Nb2CSe2 (R-3m, No. 166) | hybrid DFT (HSE06) | theoretical band gap 0.00 eV